ordered Mg0.25Cd0.75Se0.25Te0.75 (No. 6) / PET-OMAD-S+D3(BJ) (machine-learned potential) / E_f: -0.44 eV/atom
Cd3PCl3 (Pm), Al substituting for Cd (site 2 of 3), 1 in 12 / HSE06 hybrid DFT / calculated max. energy gap near E_F: 1.994 eV / calculated E_gap (HOMO-LUMO): 0.000 eV [experimental value: undoped Cd3PCl3 (phase not stated): optical gap = 2.7 eV (UV-visible absorption)]
ordered In0.6Al0.4As0.6Sb0.4 (No. 44) / DFT (PBEsol) / average volume per atom: 28.4 Å^3/atom
MnGaGe (P4/nmm), Re substituting for Mn, 1 in 8 / DFT (PBEsol) / substitution energy: 0.76 eV
AuInSn (F-43m), neutral He interstitial, 24-atom cell / HISS (remark: doubtful) / electronic DOS in a window of about ±0.4 eV centered on the Fermi energy: 0.237 states/eV per atom
CoWP2 (No. 194), substitutional Al on the Co site, substitution level 1/8 / r2SCAN-L (remark: doubtful: it includes the strain energy of another functional's geometry) / substitution energy: 1.28 eV
SnWMoS6, nanosheet / r2SCAN meta-GGA / ionisation energy: 6.03 eV
MoTe2, substitutional Cr on the Mo site in a sheet, substitution level 1/12 / r2SCAN meta-GGA / ionisation energy: 5.04 eV